First-principles data

RPBE ΔSCF on r2SCAN+rVV10 geometries run on bare, unpassivated (100) TiN, surface Ti atom (bonded to 5 N, and to N of the adsorbate; 0.1 Å below the adsorbate-free surface's top heavy atom) beside intact adsorbed SiMe3(NMe2), adsorbed at a surface density of 0.86 × 10¹⁴ per cm² (remark: its lab check passed, but had no case like this) finished: Ti 2p3/2 chemical shift referenced to the substrate's own Ti 2p3/2 line = 0.13 eV
PBEsol ΔSCF on r2SCAN+rVV10 geometries run on bare C54-TiSi2(001), surface Ti atom (bonded to 6 Si, and to O of the adsorbate; level with the adsorbate-free surface's top heavy atom) beside reacted N2O (split into N2 (on Ti) and O (on Si and Ti)), coverage 0.64 per nm² (remark: its lab check passed, but had no case like this; the thin slab distorts; the surface is metastable, as it has a lower form; other products may be lower) finished: Ti 2p3/2 chemical shift referenced to the substrate's own Ti 2p3/2 line = 0.73 eV
r2SCAN ΔSCF on r2SCAN+rVV10 geometries run on (001)-oriented anatase TiO2 after surface hydroxylation (4.7 × 10¹⁴ terminal OH groups/cm²), surface Ti atom (bonded to 5 O, and to N of the adsorbate; 1.5 Å below the adsorbate-free surface's top heavy atom) beside the adsorbed product of the step O-H* + O-Ti(NMe2)3* → (O)2Ti(NMe2)2* + HNMe2 (earlier: Ti(NMe2)4 binds at O-H and loses NMe2 as HNMe2), adsorbed at a surface density of 0.78 × 10¹⁴ per cm² (remark: its lab check passed, but had no case like this; the real surface's full reconstruction is left out; the product may have lower forms; less sure, as electrons probably drifted into a level that the hole pulls down; less sure for a transition metal in a compound) finished: Ti 2p3/2 chemical shift referenced to the substrate's own Ti 2p3/2 line = -0.43 eV, final-state (screening) contribution to the Ti 2p3/2 binding energy shift from the substrate line = -0.06 eV